Calculated properties

harmonic transition-state theory on r2SCAN+rVV10//rev-vdW-DF2 run on reaction Ru(C2H5)Cp(CO)2* → Ru(CH3CH)Cp(CO)2* + H* on Ru(10-15) (remark: the same calculation in rev-vdW-DF2 missed its lab check on barriers) finished: log10 of the forward rate constant in s⁻¹ (200 °C) = 6.1, log10 of the forward rate constant in s⁻¹ (300 °C) = 7.3, log10 of the forward rate constant in s⁻¹ (400 °C) = 8.2, log10 of the backward rate constant in s⁻¹ (300 °C, per site at unit coverages) = -1.2, log10 of the reaction probability per collision from the gas (300 °C) = 0.0
harmonic transition-state theory on r2SCAN+rVV10//rev-vdW-DF2 run on the reaction CH3CN* → CH2CN* + H* on Mo(110) (remark: the same calculation in rev-vdW-DF2 missed its lab check on barriers) finished: log10 of the forward rate constant in s⁻¹ (200 °C) = 4.2, log10 of the forward rate constant in s⁻¹ (300 °C) = 5.8, log10 of the forward rate constant in s⁻¹ (400 °C) = 6.8, log10 of the backward rate constant in s⁻¹ (300 °C, per site at unit coverages) = 6.6, log10 of the reaction probability per collision from the gas (300 °C) = 0.0